{"formula": "an extra Tl atom in amorphous InGaZnO4", "case": "charge +1, mean over cells", "xc": "r2SCAN+rVV10 on r2SCAN geometries", "remark": "not checked against measurements; a learned potential made the glass; charge or spin leaves the guest in some cells; a lower path may be missing", "diffusion barrier for 10 Å of travel starting at the global-minimum site [eV]": 2.63}
{"formula": "pristine Ru(0001)", "case": "H2 adsorbed on a full inhibitor layer of aniline (bound by aniline → C6H6N* + ½ H2; 1.9 per nm²), 1.57 nm² supercell", "xc": "r2SCAN+rVV10", "Δμz of the cell on adsorption, with z along the outward normal and positive meaning positive end outward [e Å]": 0.02, "work-function shift on adsorption [eV]": -0.03, "ΔE_ZPE of adsorption [eV]": 0.12, "harmonic entropy change of adsorption, ΔS_ads(250 °C, 1 bar) [J/(mol K)]": -116}